Simulation summary

Q: What does ωB97M-V//PBE0-D3(BJ) give for the gas-phase reaction GaH2(NHMe) → GaH + MeNH2 (remark: not checked against measurements)?
A: The enthalpy of reaction at 298 K is 110.0 kJ mol⁻¹, the ΔG (298 K, 1 bar) is 69 kJ mol⁻¹, the ΔG (500 K, 1 bar) is 42 kJ mol⁻¹ and the ΔG (700 K, 1 bar) is 15 kJ mol⁻¹.